First-principles data

bare Ru(0001), H2O adsorbed on a full inhibitor layer of ethanol (bound by EtOH → C2H5O* + ½ H2; 5.7 per nm²), 1.57 nm² cell by r2SCAN+rVV10 (remark: includes a rearrangement of the surface) → shortest distance from the molecule's O to the surface's Ru 2.14 Å, shortest distance from the molecule's H to the surface's O 1.30 Å, adsorption-induced elongation of the molecule's longest-stretched O-H bond 16 %, Bader net charge of the adsorbate 0.04 e